Calculated properties

crystal & method & remark & result \\
\hline
SiBrCl_ads → SiCl_ads + Br_ads on silicon-terminated tetragonal WSi₂(112) & harmonic transition-state theory on RPBE//rev-vdW-DF2 & - & log10(kf/s⁻¹) at 200 °C 10.4; log10(kf/s⁻¹) at 300 °C 10.7; log10(kf/s⁻¹) at 400 °C 11.0; log10(k_rev/s⁻¹) at 300 °C, per site at unit coverages 7.1 \\
surface reaction CH₃C(CH)OH_ads → CH₂C(CH)OH_ads + H_ads on single-crystal Ni(111) & harmonic transition-state theory on RPBE//rev-vdW-DF2 & - & log10(kf/s⁻¹) at 200 °C 3.9; log10(kf/s⁻¹) at 300 °C 5.4; log10(kf/s⁻¹) at 400 °C 6.4; log10(k_rev/s⁻¹) at 300 °C, per site at unit coverages 7.0 \\
surface reaction PF₂_ads → PF_ads + F_ads on single-crystal Rh(211) & harmonic transition-state theory on rev-vdW-DF2 & this method missed its lab check on barriers & log10(kf/s⁻¹) at 200 °C 8.8; log10(kf/s⁻¹) at 300 °C 9.5; log10(kf/s⁻¹) at 400 °C 10.0; log10(k_rev/s⁻¹) at 300 °C, per site at unit coverages 2.3 \\
dissociation of adsorbed NO into adsorbed N and O on Al/Rh-terminated RhAl(110) & harmonic transition-state theory on RPBE//rev-vdW-DF2 & - & log10(kf/s⁻¹) at 200 °C 4.5; log10(kf/s⁻¹) at 300 °C 5.8; log10(kf/s⁻¹) at 400 °C 6.8; log10(k_rev/s⁻¹) at 300 °C, per site at unit coverages -8.4 \\
dissociation of adsorbed SiCl₃F into SiCl₃* and F* on Si-terminated CoSi₂(111) & harmonic transition-state theory on r2SCAN+rVV10//rev-vdW-DF2 & the same calculation in rev-vdW-DF2 missed its lab check on barriers & log10(kf/s⁻¹) at 200 °C -1.8; log10(kf/s⁻¹) at 300 °C 0.6; log10(kf/s⁻¹) at 400 °C 2.4; log10(k_rev/s⁻¹) at 300 °C, per site at unit coverages -4.5; log10 of the reactive sticking probability at 300 °C -12.3 \\
the reaction MoH((CH3)3CN)2Cl* + H* → Mo((CH3)3CN)2Cl* + H2* on Mo(110) & harmonic transition-state theory on optB88-vdW//rev-vdW-DF2 & the same calculation in rev-vdW-DF2 missed its lab check on barriers; a ligand is bound by another atom than usual; probably too high; only an estimate, as no saddle converged; further bonds break past the saddle & log10(kf/s⁻¹) at 200 °C, per site at unit coverages -1.1; log10(kf/s⁻¹) at 300 °C, per site at unit coverages 1.7; log10(kf/s⁻¹) at 400 °C, per site at unit coverages 3.7 \\
Ru(0001): SiHOC(CH₃)(CHC(CH₃)(O))* -> SiOC(CH₃)(CHC(CH₃)(O))* + H* & harmonic transition-state theory on rev-vdW-DF2 & this method missed its lab check on barriers & log10(kf/s⁻¹) at 200 °C 11.8; log10(kf/s⁻¹) at 300 °C 12.1; log10(kf/s⁻¹) at 400 °C 12.3; log10(k_rev/s⁻¹) at 300 °C, per site at unit coverages 10.2 \\
dissociation of adsorbed Co(CH₃C(O)CHC(CH₂)O) into adsorbed Co and adsorbed CH₃C(O)CHC(CH₂)O on Co/Si-terminated CoSi(100) & harmonic transition-state theory on optB88-vdW//rev-vdW-DF2 & the same calculation in rev-vdW-DF2 missed its lab check on barriers; DFT didn't follow the whole path & log10(kf/s⁻¹) at 200 °C 0.7; log10(kf/s⁻¹) at 300 °C 2.9; log10(kf/s⁻¹) at 400 °C 4.5; log10(k_rev/s⁻¹) at 300 °C, per site at unit coverages 6.1 \\
surface reaction MoO₂(NH₃)Cl(ads) → MoO₂(NH₂)Cl(ads) + H(ads) on the Mo/N-terminated (001) plane of β-Mo₂N & harmonic transition-state theory on rev-vdW-DF2 & this method missed its lab check on barriers & log10(kf/s⁻¹) at 200 °C 8.4; log10(kf/s⁻¹) at 300 °C 9.0; log10(kf/s⁻¹) at 400 °C 9.5; log10(k_rev/s⁻¹) at 300 °C, per site at unit coverages -1.1 \\
splitting of W(C₂H₅)F₃* into co-products WF₃* and C₂H₅* on the (110) face of tungsten & harmonic transition-state theory on rev-vdW-DF2 & this method missed its lab check on barriers & log10(kf/s⁻¹) at 200 °C 7.8; log10(kf/s⁻¹) at 300 °C 8.8; log10(kf/s⁻¹) at 400 °C 9.4; log10(k_rev/s⁻¹) at 300 °C, per site at unit coverages 4.4 \\
Ni(cyclo[CCHCHCHCH])(NO)* dissociation on Si-terminated NiSi₂(111) (forming Ni(NO)* + cyclo[CCHCHCHCH]*) & harmonic transition-state theory on r2SCAN+rVV10//rev-vdW-DF2 & the same calculation in rev-vdW-DF2 missed its lab check on barriers & log10(kf/s⁻¹) at 200 °C -2.1; log10(kf/s⁻¹) at 300 °C 1.1; log10(kf/s⁻¹) at 400 °C 3.3; log10(k_rev/s⁻¹) at 300 °C, per site at unit coverages 3.6 \\
decomposition of adsorbed AlH(N(CH₃)₃) to adsorbed Al(N(CH₃)₃) and an adsorbed hydrogen atom on the Al/Ni-terminated (110) surface of NiAl & harmonic transition-state theory on optB88-vdW//rev-vdW-DF2 & the same calculation in rev-vdW-DF2 missed its lab check on barriers & log10(kf/s⁻¹) at 200 °C 10.1; log10(kf/s⁻¹) at 300 °C 10.6; log10(kf/s⁻¹) at 400 °C 11.0; log10(k_rev/s⁻¹) at 300 °C, per site at unit coverages 11.4 \\